Simulation summary

[r²SCAN on HSE06 geometries] theta-Al₂O₃, Al vacancy defect, charge 0, spin 3/2, on the Al site with 4 O at a mean 1.77 Å, about C2 symmetry, nucleus: O with 2 Al at 1.90 Å, with the most spin, mean of 2 alike (remark: the ground state is unsure): nuclear quadrupole coupling constant of ¹⁷O = -14.9 MHz, Voronoi spin population of the atom = 0.868 electrons
[r²SCAN on HSE06 geometries] α-quartz SiO₂ in P3₂21, #154, C–P defect pair (C_O–P_Si), charge 0, spin 1/2, about C1 symmetry, nucleus: O with 1 P at 1.57 Å and 1 Si at 1.64 Å, 2.65 Å from the atom with the most spin: nuclear quadrupole coupling constant of ¹⁷O = -7.01 MHz, Voronoi spin population of the atom = 0.040 electrons
[PBEsol on HSE06 geometries] m-HfO₂, Mn-for-Hf substitution, charge -2, spin 5/2, about C1 symmetry, nucleus: O with 2 Hf at 1.98 to 2.05 Å and 1 Mn at 2.11 Å, 2.11 Å from the atom with the most spin (remark: the sign means little, as η is near 1): nuclear quadrupole coupling constant of ¹⁷O = 0.54 MHz